Computed values

## amorphous Si3N4 film surface with NH2 and NH site densities of 4.3 and 4.3 nm⁻², respectively, CF3COOH adsorbed, 1.16 nm² cell
transition-state theory on ωB97M-V//r²SCAN+rVV10 results
remark: not checked against measurements; one patch of a glass that a learned potential made; the slab has a lower form
activation energy for molecular desorption from the Arrhenius equation at 250 °C: 0.85 eV
log10 of the molecular desorption rate constant in s⁻¹ at 150 °C: 7.2
log10 of the molecular desorption rate constant in s⁻¹ at 250 °C: 9.2
log10 of the molecular desorption rate constant in s⁻¹ at 350 °C: 10.5
log10 of the molecular desorption rate constant in s⁻¹ at 450 °C: 11.4

## clean W(110), tetrakis(ethylmethylamido)hafnium adsorbed on a full inhibitor layer of butanal (bound by butanal → C4H7O* + ½ H2; 4.0 per nm²), less one molecule per cell,, 1.48 nm² cell
transition-state theory on rev-vdW-DF2//r²SCAN+rVV10 results
remark: not checked against measurements; with estimated vibrations
activation energy for molecular desorption from the Arrhenius equation at 250 °C: 0.81 eV
log10 of the molecular desorption rate constant in s⁻¹ at 150 °C: 10.8
log10 of the molecular desorption rate constant in s⁻¹ at 250 °C: 12.6

## amorphous Al2O3 with 7.2 OH per nm², carrying the product of O-H* + RuO4 → O-RuO3(OH)*, H2 adsorbed, 1.11 nm² cell
transition-state theory on HSE06-D3(BJ)//r²SCAN+rVV10 results
remark: not checked against measurements; its electronic state is in doubt; one patch of a glass that a learned potential made; the slab has a lower form
activation energy for molecular desorption from the Arrhenius equation at 250 °C: 0.04 eV
log10 of the molecular desorption rate constant in s⁻¹ at 150 °C: 12.5
log10 of the molecular desorption rate constant in s⁻¹ at 250 °C: 12.6
log10 of the molecular desorption rate constant in s⁻¹ at 350 °C: 12.7
log10 of the molecular desorption rate constant in s⁻¹ at 450 °C: 12.7

## a-HfO2 (6.7 OH/nm²), tetrakis(ethylmethylamido)hafnium adsorbed on a full inhibitor layer of acetylacetone (enol) (bound by Hacac + OH* → C5H7O2* + H2O; 3.3 per nm²), less one molecule per cell,, 1.19 nm² cell
transition-state theory on optB88-vdW//r²SCAN+rVV10 results
remark: not checked against measurements; crowded by its periodic images; one patch of a glass that a learned potential made; with estimated vibrations
activation energy for molecular desorption from the Arrhenius equation at 250 °C: 1.22 eV
log10 of the molecular desorption rate constant in s⁻¹ at 150 °C: 5.9
log10 of the molecular desorption rate constant in s⁻¹ at 250 °C: 8.7
log10 of the molecular desorption rate constant in s⁻¹ at 350 °C: 10.6

## bare TiN(100) surface, bis(ethylbenzene)molybdenum adsorbed on a full inhibitor layer of acetylacetone (enol) (bound by Hacac → C5H7O2* + ½ H2; 3.4 per nm²), less one molecule per cell,, 1.78 nm² cell
transition-state theory on optB88-vdW//r²SCAN+rVV10 results
remark: not checked against measurements; its electronic state is in doubt; with estimated vibrations
activation energy for molecular desorption from the Arrhenius equation at 250 °C: 0.84 eV
log10 of the molecular desorption rate constant in s⁻¹ at 150 °C: 8.4
log10 of the molecular desorption rate constant in s⁻¹ at 250 °C: 10.3
log10 of the molecular desorption rate constant in s⁻¹ at 350 °C: 11.6

## a-SiO2 (4.1 OH/nm²), tricarbonyl(trimethylenemethane)ruthenium adsorbed on a full inhibitor layer of (3-aminopropyl)triethoxysilane (bound by APTES + H* → SiC7H18NO2* + C2H6O; 1.4 per nm²), less one molecule per cell,, 1.45 nm² cell
transition-state theory on ωB97M-V//r²SCAN+rVV10 results
remark: not checked against measurements; one patch of a glass that a learned potential made; the slab has a lower form; with estimated vibrations
activation energy for molecular desorption from the Arrhenius equation at 250 °C: 0.69 eV
log10 of the molecular desorption rate constant in s⁻¹ at 150 °C: 9.4
log10 of the molecular desorption rate constant in s⁻¹ at 250 °C: 10.9
log10 of the molecular desorption rate constant in s⁻¹ at 350 °C: 12.0

## clean Mo(110), bis(tert-butylimido)bis(dimethylamido)molybdenum adsorbed, 1.54 nm² cell
transition-state theory on rev-vdW-DF2//r²SCAN+rVV10 results
remark: this method missed its lab check on desorption
activation energy for molecular desorption from the Arrhenius equation at 250 °C: 4.70 eV
log10 of the molecular desorption rate constant in s⁻¹ at 150 °C: -32.1
log10 of the molecular desorption rate constant in s⁻¹ at 250 °C: -21.3
log10 of the molecular desorption rate constant in s⁻¹ at 350 °C: -14.1
log10 of the molecular desorption rate constant in s⁻¹ at 450 °C: -8.9

## clean Ru(0001), tricarbonyl(trimethylenemethane)ruthenium adsorbed on a full inhibitor layer of thiophene (bound by thiophene → C4H4S*; 2.5 per nm²), 1.57 nm² cell
transition-state theory on r²SCAN+rVV10 results
remark: not checked against measurements; with estimated vibrations
activation energy for molecular desorption from the Arrhenius equation at 250 °C: 0.75 eV
log10 of the pre-exponential for desorption of the adsorbed molecule without reaction, in s⁻¹, at 250 °C: 17.6
log10 of the molecular desorption rate constant in s⁻¹ at 150 °C: 8.6
log10 of the molecular desorption rate constant in s⁻¹ at 250 °C: 10.4
log10 of the molecular desorption rate constant in s⁻¹ at 350 °C: 11.5

## amorphous MoO3 with 4.1 OH per nm² (a model of molybdenum's native oxide), tetrakis(dimethylamido)hafnium adsorbed on a full inhibitor layer of ethanol (bound by EtOH + OH* → C2H5O* + H2O; 3.4 per nm²), 1.46 nm² cell
transition-state theory on optB88-vdW//r²SCAN+rVV10 results
remark: not checked against measurements; its electronic state is in doubt; one patch of a glass that a learned potential made; with estimated vibrations
activation energy for molecular desorption from the Arrhenius equation at 250 °C: 1.74 eV
log10 of the molecular desorption rate constant in s⁻¹ at 150 °C: -0.3
log10 of the molecular desorption rate constant in s⁻¹ at 250 °C: 3.7
log10 of the molecular desorption rate constant in s⁻¹ at 350 °C: 6.3

## clean Cu(111), (cyclopentadienyl)tris(dimethylamido)hafnium adsorbed on a full inhibitor layer of benzotriazole (bound by benzotriazole → C6H4N3* + ½ H2; 4.7 per nm²), less one molecule per cell,, 1.48 nm² cell
transition-state theory on r²SCAN+rVV10 results
remark: not checked against measurements; with estimated vibrations
activation energy for molecular desorption from the Arrhenius equation at 250 °C: 0.72 eV
log10 of the pre-exponential for desorption of the adsorbed molecule without reaction, in s⁻¹, at 250 °C: 19.1
log10 of the molecular desorption rate constant in s⁻¹ at 150 °C: 10.5
log10 of the molecular desorption rate constant in s⁻¹ at 250 °C: 12.2

## Co(0001) with 1 ML of H in fcc hollow sites, HfCl4 adsorbed, 0.84 nm² cell
transition-state theory on optB88-vdW//r²SCAN+rVV10 results
remark: not checked against measurements; another reaction may be faster
activation energy for molecular desorption from the Arrhenius equation at 250 °C: 0.44 eV
log10 of the molecular desorption rate constant in s⁻¹ at 150 °C: 10.8
log10 of the molecular desorption rate constant in s⁻¹ at 250 °C: 11.8
log10 of the molecular desorption rate constant in s⁻¹ at 350 °C: 12.5
log10 of the molecular desorption rate constant in s⁻¹ at 450 °C: 12.9